Simulation summary

We ran PBEsol on an aluminum-site vacancy (V$_{Al}$) in RhAl (Pm$\bar{3}$m) (remark: the same calculation in r2SCAN missed its lab check on diffusion in compounds) and found that its E$_{f}$,eff (300 °C, stoichiometric composition) is 0.93 eV.

We ran r2SCAN + Landauer transport on the hcp Ru(0001) / 3.5 O atoms per nm² / hcp Ru(0001) junction (listed from the bottom up, close-packed rows parallel) (remark: this method missed its lab check on sharp joins of pure metals; an idealized interface) and found that its area-specific resistance is 0.195 fΩ m², its ⟨R⟩, average electron reflection probability is 24.9 % and its Landauer conductance per unit area is 1.275 ×10¹⁵ S/m².

When the removal of one surface atom as GeBr(g) on initially bare Si0.5Ge0.5(100), with buckled dimers (p(2×2)), after adsorbing 9.8 Br per nm² (cell area 1.23 nm²) is calculated with RPBE//r2SCAN+rVV10 (remark: not checked against measurements; a rebuilt layer, which a real surface needn't reach; an upper bound; one random arrangement of the alloy), the removal energy of the most easily removed site found, with surface species providing any ligands is 3.01 eV.

We ran optB88-vdW//rev-vdW-DF2 on the reaction Ti(NH$_{2}$)F$_{3}$* + H* → Ti(NH$_{2}$)F$_{2}$* + HF* on the N/Ti-terminated TiN(100) surface (remark: the same calculation in rev-vdW-DF2 missed its lab check; freeing the products takes more than this barrier; a reactant or product has no intact minimum) and found that its barrier height from the separately adsorbed reactants is 2.34 eV.

When gaseous NbI⁻ (anion of: niobium monoiodide) is calculated with ωB97M-V//ωB97X-D3(BJ) (remark: a ground state's spin is unsure), the ground-state multiplicity is 6.

When an O atom (bonded to 3 Hf at 2.04 to 2.21 Å; 3.1 Å from the defect's centre; 4.3 Å into the monoclinic HfO2(001) from the electrode's outer plane) at Al on Hf's site (2.8 Å into the monoclinic HfO2(001) from the electrode's outer plane) in a stack of monoclinic HfO2(001) between Ti3AlC(001) electrodes is calculated with PBEsol ΔSCF on r2SCAN geometries (remark: atoms' shifts narrowly missed their lab check; one small model of the interface; the stack's own moments are left out; the oxide's binding energies are probably too high), the Fermi-level-referenced O 1s binding energy (calibrated with one measured line) is 531.35 eV.

We ran PBE0-D3(BJ)/SMD//B3LYP-D4 on the aqueous SiF$_{3}$-OSi(NH$_{2}$)$_{3}$ + HF + H$_{3}$O⁺ reaction (Si–O cleavage, silicon oxynitride cluster model) (with 3 extra water molecules treated explicitly, 1 mol L⁻¹ preassembled etchant, via an associative pathway) (remark: this method missed its lab check) and found that its activation free energy at 25 °C (largest rise from the reactants or any earlier minimum) is 38.7 kJ mol⁻¹ and its common logarithm of the transition-state theory (TST) rate per bond per second with 1 molar pre-associated etchant at 25 °C is 6.0.

When interstitial H near the Si$_{4}$O$_{5}$N$_{2}$/Si(001) interface (0.5 Å from interface 2 into the Si, q = +1: bonded to 1 N, q = -1: bonded to 1 Si) is calculated with HSE06 (remark: one site in one model; a metastable level; this method missed its lab check), the thermodynamic transition level ε(0/-1) relative to the Si valence band maximum is 0.70 eV, the trap level depth E$_{c}$ − E$_{t}$ for the 0/-1 transition, relative to E$_{c}$ of silicon is 0.42 eV, the E$_{t}$ − E$_{v}$ (0/-1), a-Si$_{4}$O$_{5}$N$_{2}$ is 2.92 eV and the depth of the (0/-1) defect level below the conduction band edge of amorphous Si$_{4}$O$_{5}$N$_{2}$ is 3.09 eV.